Calculated properties

[rev-vdW-DF2] Cu(Me-amd) adsorbed on Al/Cu-terminated θ-CuAl2(101), Me-amd: N,N'-dimethylacetamidinate: shortest Cu-Al distance (adsorbate Cu, surface Al) = 2.40 Å, shortest adsorbate-surface Cu-Cu bond length = 2.60 Å, shortest N-Al distance (adsorbate N, surface Al) = 1.93 Å, longest C-N bond length in the adsorbate = 1.47 Å, d_C–C of the adsorbed species = 1.51 Å, adsorbate Cu–N bond length = 1.97 Å